1. NdZnPO [R-3m]: HSE06 (remark: 4f levels left out) computed least direct gap 1.94 eV
2. Fe2Sc3F15 [P4/mmm]: r2SCAN+U largest atomic moment 4.08 μB, magnetisation 0.00 T, lead of parallel spins over the best other order -127 meV per magnetic atom
3. Mn6Co4Ga2Al3 [I4/mmm]: r2SCAN strain at the best match to Fe(001) that keeps its symmetry 1.4 %, smallest cell that fits Fe(001) within 2% 8.00 Å², strain at the best simple match to Fe(001) 1.4 %
4. MnFe6PtN2 [I4/mmm]: r2SCAN net moment 2.05 μB per atom
5. rutile FeF2 [P42/mnm]: r2SCAN+U smallest cell that fits Ni(111) within 2% 199 Å², strain at the best simple match to Ni(111) 9.4 %
6. Mn6NiZnSn [P3m1]: r2SCAN strain at the best simple match to Co(0001) that keeps its symmetry 1.5 %
7. Na2Mn8O9 [I-4m2]: r2SCAN volume 12.8 Å³ per atom
8. AgFeO2 [I-42d]: r2SCAN+U net moment 0.00 μB per atom
9. Mn2Co4SiB [P4/mmm]: r2SCAN net moment 1.13 μB per atom
10. LiFeO2 [Pna21]: r2SCAN+U density 3.56 g/cm³, energy above competing phases 12 meV/atom [expt.: LiFeO2 (cubic, Fm-3m): density = 4.368 g/cm³ (single crystal)]
11. Ba8Sb4H2O [I4/mmm]: r2SCAN+rVV10 energy of formation -1.44 eV per atom
12. Y2Mn2GaSi [P4mm]: r2SCAN largest atomic moment 3.73 μB, magnetisation 0.00 T, size of the spin polarisation at Fermi level 0.0 %, lead of parallel spins over the best other order -193 meV per magnetic atom